Computed values

When Lu_Ti in L12 TiPt3 (Pm-3m) (substituted fraction x = 1/8) is calculated with r2SCAN, the ΔE_sub is -1.16 eV.
We ran HSE06+D3 on a two-dimensional crystal of monoclinic AsSe2 (C2) (1 layer thick) and found that its energy of cleavage is 0.20 J/m^2.
We ran r2SCAN on hexagonal Rh-Zn compound Rh3Zn (P63/mmc) and found that its lattice parameter a is 5.361 Å and its unit-cell parameter c is 4.387 Å.
We ran LDA on Ni substituting for Pt (site 3 of 3) in Pt5Au (P4/mmm) (20% Ni) and found that its density of states N(E) averaged over approximately E_F ± 0.4 eV is 1.378 states/eV per atom, its DOS spin polarization near E_F is -12.60 % and its highest spin moment of any atom is 0.569 μB.
When the (110) chalcopyrite CdSnSb2 surface (9.2 Å thick film) is calculated with LDA, the ionization energy is 4.69 eV.
When the (0001) D019 WIr3 surface (6.6 Å thick film) is calculated with BLYP, the electron work function is 5.04 eV.
We ran r2SCAN on the (10-11) rhombohedral Pd-Ni-Sn compound Pd2NiSn4 surface (R-3m) (3.6 Å thick film) (remark: doubtful) and found that its density of states N(E) averaged over approximately E_F ± 0.2 eV is 0.612 states/eV per atom.
We ran LDA on the (110) surface of Co2GaAl (Fm-3m) (10.0 Å film) (remark: doubtful: it includes the strain energy of another functional's geometry) and found that its specific surface energy is 2.22 J/m^2.
When NaCu4Se4 (P-3m1) is calculated with r2SCAN, the density of states N(E) averaged over approximately E_F ± 0.4 eV is 0.280 states/eV per atom.
When monoclinic InAlGa3BP6 (Cm) is calculated with MACE-MPA-0 (machine-learned potential), the G_H is 39.04 GPa, the Young's modulus E in the Hill approximation is 100.9 GPa, the highest zone-center phonon frequency of the computed cell is 486.1 1/cm, the enthalpy of mixing ΔH_mix from the Cm end members InGa4BP6 and InAl4BP6 is 0.721 meV/atom, the polycrystalline Poisson's ratio ν (Hill average) is 0.292 and the estimated Vickers hardness (empirical correlation) is 5.894 GPa.
When the (11-20) facet of hexagonal sodium tantalum vanadium selenide (Na2TaVSe4) (P-6m2) (3.5 Å thick film) is calculated with HSE06, the net magnetic moment μ is 0.25 μB per atom.
We ran r2SCAN on Mo_Al (6-fold site) in orthorhombic C2A (Ca2Al2O5) (Ima2) (substituted fraction x = 1/8) (remark: doubtful: two programs disagree under PBEsol) and found that its highest spin moment of any atom is 1.777 μB.
When a film with its surfaces parallel to the (110) planes of Pd-Cu-Zn compound PdCu4Zn5 (~8 Å thick, outermost Zn replaced by Al) is calculated with PBEsol, the mean nearest-neighbor separation is 2.512 Å, the thickness t measured between outermost atomic centres is 6.720 Å and the substituent–host nearest-neighbor distance in the film is 2.516 Å.
When Bi_Se in tetragonal francium lithium mercury selenide (FrLiHgSe2) (I-4m2) (substituted fraction x = 1/10) is calculated with r2SCAN, the ΔE_sub is 2.18 eV.
We ran PBEsol+DMFT on hexagonal vanadium gallium carbide (V2GaC) (P63/mmc) and found that its maximum long-time d-shell magnetic moment in the paramagnetic phase is 0.123 μB and its maximum equal-time d-shell moment is 1.793 μB.
When neutral La_Mg (next to 1 Au, 5 La, 4 Mg and 2 Pd) in orthorhombic Mg-La-Pd-Au compound Mg4La2PdAu (Amm2) (relative to the pure elements, supercell of 32 atoms) is calculated with HSE06 (remark: doubtful: it includes the strain energy of another functional's geometry), the defect formation energy is 0.91 eV.
We ran r2SCAN+rVV10 on Pb_Al in orthorhombic Ga3AlN2P2 (Amm2) (substituted fraction x = 1/4) and found that its ΔE_sub is 3.50 eV.
When neutral V_In in tetragonal Sc-Ni-In compound Sc2NiIn (P4/mmm) (cell size N_atoms = 32) is calculated with HSE06, the density of states N(E) averaged over approximately E_F ± 0.4 eV is 0.440 states/eV per atom.
When a neutral Zr-on-Ag antisite in Zr5Ag (P4/mmm) (24-atom cell) is calculated with HISS, the density of states N(E) averaged over approximately E_F ± 0.4 eV is 0.940 states/eV per atom.
We ran AM05 on Al_Sn in tetragonal Ti-Ru-Ir-Sn compound TiRuIrSn (I-4m2) (substituted fraction x = 1/8) (remark: doubtful: it includes the strain energy of another functional's geometry) and found that its ΔE_sub is -1.14 eV.
We ran PBEsol on the (100) surface of MgZn4S4Se (Imm2) (7.7 Å film) and found that its calculated band gap E_g is 2.30 eV.
When Sr substituting for Ca in Ca2Pd3Bi (R-3m) (6.25% Sr) is calculated with PBEsol, the density of states N(E) averaged over approximately E_F ± 0.4 eV is 0.460 states/eV per atom.
When the (110) tetragonal V-Mn-Al compound V4MnAl surface (P4/mmm) (8.4 Å thick film) is calculated with r2SCAN+rVV10, the density of states N(E) averaged over approximately E_F ± 0.2 eV is 0.995 states/eV per atom.
When a sheet of Sn2TeS6 (P-31m) (4 layers) is calculated with rVV10, the E_vac − E_CBM is 5.44 eV.
When a film with its surfaces parallel to the (110) planes of Sc-Hf-Cu compound Sc2HfCu (roughly 9 angstroms thick, using the ordered phase's crystallographic axes, outermost copper atoms replaced by silver) is calculated with HISS, the calculated band gap E_g is 0.00 eV.
We ran MACE-MPA-0 (machine-learned potential) on cubic Rh-Ni-Cu-Ga compound RhNiCuGa (F-43m) and found that its volume per atom is 12.7 Å³/atom.
We ran r2SCAN on monoclinic Cu2Zn3HgB2Se8 (C2) and found that its volumetric mass density is 6.000 g cm⁻³, its mean nearest-neighbor separation is 2.230 Å, its lattice parameter a is 7.842 Å, its b lattice parameter is 10.59 Å, its unit-cell parameter c is 7.843 Å and its lattice angle β of the conventional cell is 90.00 degrees.
When the (110) tetragonal Sr-Ag-Zn compound Sr2AgZn surface (P4/mmm) (5.4 Å thick film) is calculated with HSE12 (remark: doubtful: it includes the strain energy of another functional's geometry), the specific surface energy is 0.49 J/m^2.
When monoclinic Mg2Hg2Zn3CdS8 (Pm) is calculated with PBEsol (remark: doubtful: it relaxed to a cell whose proportions differ from the given one's by over 8%), the electron band mass is 0.13 m_0.
We ran PBEsol on the (101) tetragonal Ti-W-Mn compound Ti4WMn5 surface (P4/mmm) (11.6 Å thick film) and found that its specific surface energy is 3.03 J/m^2.
We ran r2SCAN-L on rhombohedral Pd3Ni3AgAu2In6 (R3) and found that its calculated band gap E_g is 0.00 eV.
When the (11-20) rhombohedral HgGaSbTe surface (R3m) (8.9 Å thick film) is calculated with PBEsol, the specific surface energy is 0.31 J/m^2.